Calculated properties

r2SCAN meta-GGA run on PbB2ZrS3O3 (P1) finished: calculated bandgap energy = 2.68 eV
DFT-LDA run on monoclinic SrCaBi2B2S8 (Cm) finished: calculated bandgap energy = 1.82 eV